Calculated properties

formula & symmetry & system & theory & remark & specific surface energy [J/m²] \\
\hline
geikielite (MgTiO3) & - & (0001) surface, 13.9 Å thick layer & r²SCAN+rVV10 & - & 1.4 \\
(11-20) ordered CdS0.2Te0.8 surface & #160 & 9.0 Å thick layer & PBEsol & - & 0.2 \\
(1 0 0) CdZn2Te3 surface & #119 & 4.4 Å thick layer & PBEsol & - & 0.3 \\
(0001) Lu surface & #194 & 5.5 Å thick layer & PBEsol & doubtful: it includes the strain energy of another functional's geometry & 1.2 \\
(1 0 0) La3Sn7 surface & #65 & 6.8 Å thick layer & PW91 & doubtful: it includes the strain energy of another functional's geometry & 0.7 \\
HgZnO2 & Cmmm & (110) surface, 6.1 Å film & SevenNet-l3i5 (machine-learned potential) & - & 0.2 \\
(1 0 0) HfTiCu2Ge2 surface & #107 & 7.4 Å thick layer & PET-OMat-S (machine-learned potential) & - & 1.9 \\
(11-20) NiCdZnSn surface & #156 & 8.4 Å thick layer & SevenNet-l3i5 (machine-learned potential) & - & 0.7 \\
(0 0 1) NaCl-type LuBi surface & - & 15.3 Å thick layer & r2SCAN & doubtful: it includes the strain energy of another functional's geometry & 0.5 \\
WGe2 & I4/mmm & (100) surface, 5.0 Å film & r2SCAN & - & 1.8 \\
(11-20) AlN surface & - & 4.7 Å thick layer & vdW-DF-C09 & - & 2.9 \\
(1 1 0) Ba2Te3 surface & #109 & 9.4 Å thick layer & rSCAN & doubtful: it includes the strain energy of another functional's geometry & 0.4 \\
(1 0 0) RuNiSi4 surface & #12 & 6.3 Å thick layer & MACE-MPA-0 (machine-learned potential) & - & 1.2 \\
(11-20) HfTaN2 surface & #187 & 7.5 Å thick layer & PBEsol & - & 2.8 \\
β-brass (CuZn) & #221 & (1 1 0) surface, 8.2 Å thick layer & PBEsol & - & 1.4 \\
(0 0 1) monoclinic CoAs2 surface & - & 5.3 Å thick layer & rVV10 & doubtful: it includes the strain energy of another functional's geometry & 1.1 \\
(1 0 0) Ni2MnGa surface & #139 & 5.7 Å thick layer & MACE-MPA-0 (machine-learned potential) & - & 1.8 \\
(0 0 1) MnP-type PdGe surface & - & 12.4 Å thick layer & r2SCAN & doubtful: it includes the strain energy of another functional's geometry & 1.3 \\
(11-20) ordered ZnSe0.8Te0.2 surface & #160 & 8.0 Å thick layer & PET-OMat-S (machine-learned potential) & - & 0.2 \\
SrRh2Ge2 & I4/mmm & (101) surface, 11.8 Å film & PET-OMat-S (machine-learned potential) & - & 1.1 \\
(1 1 0) Sc2ZnAl surface & #225 & 7.1 Å thick layer & BLYP & doubtful: it includes the strain energy of another functional's geometry & 1.1 \\
(11-20) ordered In0.5Ga0.5N surface & #156 & 10.1 Å thick layer & PBEsol & - & 1.4 \\
(10-10) Ta2NbC3 surface & #164 & 8.2 Å thick layer & PBE & - & 3.2 \\
Ti2SeS & P-6m2 & (11-20) surface, 8.2 Å film & PET-OMat-S (machine-learned potential) & - & 0.9 \\